DFT results

## Sc- and F-doped o-Hf0.5Zr0.5O2 (Pca2₁), Sc on 6.25% of cation sites and F on 3.12% of anion sites, stress-free, one quasi-random Hf15Zr15Sc2O62F2 cell, uniform polarization reversal with oxygen crossing the cation planes, through Pbcm
DFT (PBEsol) results
remark: not checked against measurements
polarisation switching barrier: 143.1 meV per formula unit
relative energy of the reversed state (initial state = 0, dopants not redistributed): 1.0 meV per formula unit
Ps = ΔP/2 along the c axis: 65.3 μC/cm2

## wurtzite GaN with In on 33.3% of the cation sites, (0001) film at +1% biaxial strain, one quasi-random Ga32In16N48 cell, lowest unconstrained path found for polarization reversal in 48 formula units
HSE06 on r2SCAN+rVV10 geometries results
remark: not checked against measurements
polarisation switching barrier: 95.0 meV per formula unit

## polar Pca2₁ ZrO2 containing Al on 6.25% of cation sites together with compensating O-site vacancies on 1.56% of O sites, (001) film at -3% biaxial strain, one quasi-random Zr30Al2O63 cell, uniform polarization reversal with oxygen crossing the cation planes, through Pbcm
DFT-LDA results
remark: not checked against measurements
polarisation switching barrier: 99.5 meV per formula unit
relative energy of the reversed state (initial state = 0, dopants not redistributed): 20.8 meV per formula unit
Ps = ΔP/2 along the c axis: 67.6 μC/cm2

## Ca/Ta co-substituted wurtzite GaN with cation-site fractions of 16.7% Ca and 8.33% Ta, stress-free, one quasi-random Ga36Ca8Ta4N48 cell, uniform polarization reversal through the layered hexagonal structure
HSE06 on r2SCAN+rVV10 geometries results
remark: not checked against measurements
polarisation switching barrier: 333.4 meV per formula unit